Simulation summary

Within GGA-PBEsol, a Sc-on-Sr substitution in HfSrC3N6 (No. 146) (1-in-4 replacement) is found to have a net spin magnetisation per cell of 0.997 μB and a largest single-site spin moment (m_max) of 0.212 μB.
Within GGA-PBEsol, an In-on-Cd substitution in Ti2MnCdO6 (No. 7) (1-in-4 replacement) (remark: not the ground state; doubtful: the moment doesn't fit the electron count, so bands are partly filled on this k-mesh) is found to have a net spin magnetisation per cell of 20.22 μB and a largest single-site spin moment (m_max) of 3.987 μB.
A neutral As vacancy (next to 1 Ga and 3 In) in InGa2As3 (P3m1) (24-atom cell) was studied in GGA-PBE (remark: doubtful: the moment doesn't fit the electron count, so bands are partly filled on this k-mesh), where its net spin magnetisation per cell equals 0.666 μB and its largest single-site spin moment (m_max) equals 0.042 μB.
Se substituting for S in CoS2 (Pa-3) (12.5% Se) was studied in r²SCAN (remark: doubtful), where its net spin magnetisation per cell equals 4 μB.
A C-on-N substitution in beta-HfNCl (+1.6% biaxial strain in the (0001) plane (indexed on the ordered cell), 1 in 8) was studied in PBE+D3(BJ), where its net spin magnetisation per cell equals 1 μB and its largest single-site spin moment (m_max) equals 0.364 μB.
A Hg-on-Na substitution in rock-salt NaF (No. 225) (1-in-16 replacement) was studied in vdW-DF2 (remark: doubtful: a missing or small moment may come from starting with too little spin, or none), where its net spin magnetisation per cell equals 0.000 μB and its largest single-site spin moment (m_max) equals 0.000 μB.
A Sb-on-Ti substitution in TiKRbCl6 (No. 216) (1-in-4 replacement) was studied in GGA-PBEsol, where its net spin magnetisation per cell equals 1 μB and its largest single-site spin moment (m_max) equals 0.192 μB.
A neutral Fe vacancy in NaFeO2 (C2/m) (32-atom cell) was studied in SCAN, where its net spin magnetisation per cell equals 8 μB and its largest single-site spin moment (m_max) equals 3.973 μB.
Within r2SCANh, Sn substituting for Ga in CdInGaSe4 (I-4) (1 in 5) (remark: doubtful) is found to have a net spin magnetisation per cell of 1 μB.
A N-on-O substitution (site 1 of 3) in CrO3 (No. 40) (4.17% N doping) was studied in PBE+D3(BJ), where its net spin magnetisation per cell equals 1.002 μB.
A neutral Cl-site vacancy in CrAgCs2Cl6 (No. 164) (30-atom simulation cell) was studied in GGA-PBE, where its net spin magnetisation per cell equals 10 μB and its largest single-site spin moment (m_max) equals 3.576 μB.
Within PBEsol+D3, a Ga-on-Si substitution in ordered Ge0.5Si0.5O2 (No. 82) (1-in-5 replacement) is found to have a net spin magnetisation per cell of 1 μB and a largest single-site spin moment (m_max) of 0.218 μB.